DFT results

r²SCAN+U predicts that CsZnVP6O18 in P1 has an elastic tensor component C44 of 37.4 GPa, an elastic tensor component C55 of 23.3 GPa, an elastic tensor component C66 of 16.3 GPa, an elastic tensor component C14 of -2.6 GPa, an elastic tensor component C15 of -4.8 GPa and an elastic tensor component C16 of 1.8 GPa.
r²SCAN+U predicts that orthorhombic bismuth manganite in Pnma has an elastic tensor component C44 of 48.1 GPa, an elastic tensor component C55 of 57.8 GPa and an elastic tensor component C66 of 98.3 GPa.
r²SCAN gives tetragonal Ti2Ge in I4/mcm an elastic tensor component C11 of 247 GPa, an elastic tensor component C12 of 87.8 GPa, an elastic tensor component C13 of 75.3 GPa, an elastic tensor component C33 of 281 GPa, an elastic tensor component C44 of 120 GPa and an elastic tensor component C66 of 87.0 GPa.
r²SCAN predicts that tetragonal Zr4Si3Sb5 in P-4m2 has an elastic tensor component C11 of 192 GPa, an elastic tensor component C12 of 62.5 GPa, an elastic tensor component C13 of 57.4 GPa, an elastic tensor component C33 of 216 GPa, an elastic tensor component C44 of 74.1 GPa and an elastic tensor component C66 of 104 GPa.